Computed values

## tetragonal Ta4Pt5Sn5 intermetallic in I-4
DFT-r2SCAN results
theoretical density: 12.67 g/cm^3
decomposition energy (negative if stable): -58 meV atom⁻¹
energy of cohesion: 5.99 eV/atom

## orthorhombic zirconium tantalum silicide (Zr2TaSi2) in Immm
DFT-r2SCAN results
theoretical density: 7.75 g/cm^3
decomposition energy (negative if stable): 139 meV atom⁻¹
energy of cohesion: 6.48 eV/atom
D(EF): 0.69 per eV per atom

## tetragonal LaSbTe in P4/nmm
DFT (LDA) results
theoretical density: 7.33 g/cm^3
decomposition energy (negative if stable): -92 meV atom⁻¹
D(EF): 0.21 per eV per atom

## millerite (NiS) in R3m, without spin polarization
DFT-r2SCAN results
theoretical density: 5.54 g/cm^3
energy of cohesion: 4.23 eV/atom
D(EF): 0.458 per eV per atom
experiment: NiS (millerite, R3m): cohesive energy = 4.12 eV per atom; NiS (rhombohedral, R3m): density = 5.5 g/cm³